Calculations on the reaction P-O + HCl → P-Cl + H-O of one molecule with one P-O bond in BPSG with an atomic ratio B:P:Si = 3:2:14 (modeled as Si28B6P4O75) (at one 1.58 Å bond picked for a low product, with the attacked P bonded to 4 O, and the leaving O to 1 P and 1 Si at an angle of 122° to the bond) with r²SCAN+rVV10 (remark: the glass is a bond-switching model; other bonds change too; the molecule splits at another bond first) yield a zero-point energy correction to the reaction energy (relative to the free gas and the empty glass) of 0.15 eV.
Calculations on the etch step (*Ge)SiBr3 → *GeBr + SiBr2(g) (SiBr2 leaving) on Ge(111), with one H on each top Ge atom (1.25 nm² cell) with r²SCAN+rVV10 yield a zero-point contribution to the reaction energy, to separated products of -0.05 eV.
With r²SCAN+rVV10, we obtain for the etch step *RuO2 + *O → RuO3(g) (the Ru is an adatom, and takes O from the terrace) on Ru(10-10) with 1.1×10¹⁴ cm⁻² O adsorbed on the terrace (0.92 nm² cell) (remark: its electronic state is in doubt; r2SCAN+rVV10's magnetism here may be an artefact) a zero-point contribution to ΔE_rxn to the separated products of -0.04 eV.
Calculations on the reaction C2H5* → H* + C2H4(g) (β-hydride elimination; the group's β H atom goes to a surface As atom that is bonded to its site) at two atoms of one trimer (As-C2H5 and bare As) on otherwise clean GaAs(111)B-2×2 (1.66 nm² cell) with r²SCAN+rVV10 (remark: other bonds change too; the surface rearranged as it relaxed) yield a ZPE(separated products) − ZPE(initial state) of -0.19 eV.
Calculations on the etch step F(g) → F (on the site's own Si), with the surface's Ge-Si (the named bond) parted (the first reaction of F• near the Si-Ge back bond of (*Ge)2(*SiF)SiF; Ge in place of two of the site's Si neighbours) on Si(100)-(2×1), with one F on each dimer atom (1.18 nm² cell) with r²SCAN+rVV10 (remark: its electronic state is in doubt) yield a ΔZPE of reaction (separated reactants → product) of 0.06 eV.
With r²SCAN+rVV10, we obtain for the reaction O-H* + Si2Cl6 → O-Si(SiCl3)Cl2* + HCl (first ligand exchange; SiCl3 = trichlorosilyl) on β-Si3N4(0001) terminated with 6.0 OH and 6.0 NH groups per nm² (1.50 nm² cell) a zero-point vibrational energy (ZPVE) correction to the energy of reaction, from separated reactants to separated products of -0.12 eV.
Calculations on the reaction Si-O + HCl → Si-Cl + H-O of one molecule with one Si-O bond in Hf2Si2O5N2 in non-crystalline form (at one 1.6 Å bond picked for a low transition state and for a low product, with the attacked Si bonded to 3 O and 1 N, and the leaving O to 1 Si and 1 Hf at an angle of 137° to the bond) with r²SCAN+rVV10 (remark: a learned potential made the glass; other bonds change too; the attacked bond doesn't fully break) yield a zero-point energy correction to the reaction energy (relative to the free gas and the empty glass) of 0.16 eV.
Calculations on the reaction C=C + HCl → C(Cl)-CH of one molecule with one C=C bond in hydrogenated amorphous carbon (a-C:H) with 36% H (modelled as C96H54) (at one 1.36 Å bond picked as typical, with the attacked C bonded to 3 C, and the double bond's other C to 3 C at angles of 117° and 117° to the bond) with r²SCAN+rVV10 (remark: the glass is a bond-switching model) yield a zero-point energy correction to the reaction energy (relative to the free gas and the empty glass) of 0.20 eV.